scalar-relativistic Hartree-Fock gives a neutral He atom interacting with a neutral Ir atom in vacuum (lowest-energy electronic solution found, head-on encounter, energy as E_CM) (remark: not checked against measurements; lacks spin-orbit coupling, which matters here) a distance of closest approach at 1 eV of 1.837 Å, a distance of closest approach at 3 eV of 1.440 Å, a distance of closest approach at 10 eV of 1.128 Å, a distance of closest approach at 30 eV of 0.901 Å and a distance of closest approach at 100 eV of 0.665 Å.
scalar-relativistic Hartree-Fock gives a neutral Hf atom interacting with a neutral Os atom in vacuum (lowest-energy electronic solution found, head-on encounter, energy as E_CM) (remark: not checked against measurements; lacks spin-orbit coupling, which matters here) a distance of closest approach at 3 eV of 1.848 Å, a distance of closest approach at 10 eV of 1.626 Å, a distance of closest approach at 30 eV of 1.426 Å and a distance of closest approach at 100 eV of 1.194 Å.